A (010)-oriented slab of CaPtGa$_2$ (~10 Å thick, outermost Ca replaced by Ba) was studied in HISS, where its E$_{vac}$ − E$_F$ equals 1.75 eV.
Li substituting for Ga in YAu2Ga2 (I4/mmm) (1 in 10) was studied in r2SCAN+D3(BJ)+SOC, where its electronic density of states near the Fermi level (within about 0.4 eV) equals 0.427 states/eV per atom.
Within DFT (r2SCAN), a neutral Ti vacancy (site 2 of 2) in rhombohedral ScTi$_2$VO$_6$ (R3, no. 146) (40-atom host supercell) is found to have an electronic density of states near the Fermi level (within about 0.4 eV) of 0.284 states/eV per atom, a spin polarization near the Fermi level of 51.21 %, a net spin magnetisation per cell of 12 μ_B and a highest spin magnetic moment among all atomic sites of 1.966 μ_B.
The (111) surface of PuRh3 (Pm-3m) (11.4 Å film) was studied in SCAN+rVV10, where its electronic density of states near the Fermi level (within about 0.2 eV) equals 4.509 states/eV per atom.
Within DFT (r2SCAN), a Rb-for-Ba substitution (9-fold site) in rhombohedral Ba$_3$Sc$_4$O$_9$ (R$\bar{3}$m, no. 166) (x_Rb = 16.7%) (remark: doubtful: the moment doesn't fit the electron count, so bands are partly filled on this k-mesh) is found to have a net spin magnetisation per cell of 0.873 μ_B and a highest spin magnetic moment among all atomic sites of 0.150 μ_B.
A Hf-for-Mo substitution in tetragonal TaMoN (P4/nmm, no. 129) (1 in every 8 substituted) was studied in DFT-LDA, where its electronic density of states near the Fermi level (within about 0.4 eV) equals 0.341 states/eV per atom.
The (11$\bar{2}$0) face of hexagonal BaZnGa (P6$_3$/mmc, no. 194) (d$_{slab}$ = 10.9 Å) was studied in hybrid DFT (HSE06), where its calculated band gap E$_g$ equals 0.00 eV.
A neutral O interstitial in NaSrGaF6 (P312) (27-atom cell, from the pure elements) was studied in DFT (r2SCAN), where its formation energy equals 2.46 eV.